## Nb diffusion along the Σ5 (210)[001] symmetric tilt grain boundary in fcc Rh
RPBE results
remark: the same calculation in r2SCAN missed its lab check
energy change on segregation from the lowest-energy site in bulk Rh (negative if energetically favourable): -0.08 eV